Calculated properties

## HF/β-Si3N4(10-10) (6.8 molecules nm⁻² adsorbed on the clean surface), lateral cell area of 1.32 nm²
r2SCAN+rVV10 results
remark: a rebuilt layer, which a real surface needn't reach; from a provisional projection
initial-state average ICOHP of the back bonds to Si left unbroken, for surface N that gains 1 added H neighbors: -10.08 eV
ICOHP_avg,after of retained N–Si back bonds for surface N coordinated by 1 added H: -8.51 eV

## H-terminated Si(100)-(2×1), one H per dimer atom, with 3.4 HF per nm² adsorbed, lateral cell area of 1.18 nm²
r2SCAN+rVV10 results
remark: a rebuilt layer, which a real surface needn't reach; from a provisional projection
mean Si–Si back-bond ICOHP before modification (intact bonds, lifted surface Si bonded to 3 added F): -5.06 eV
mean ICOHP of unbroken backbonds to Si after surface modification (lifted surface Si bound to 3 of the added F atoms): -6.12 eV

## initially bare α-quartz SiO2(0001), closed by siloxane bridges, after adsorbing 7.0 HBr per nm², 1.44 nm² cell
r2SCAN+rVV10 results
remark: a rebuilt layer, which a real surface needn't reach; from a provisional projection
initial-state average ICOHP of the back bonds to Si left unbroken, for surface O that gains 1 added H neighbors: -9.05 eV
ICOHP_avg,after of retained O–Si back bonds for surface O coordinated by 1 added H: -9.13 eV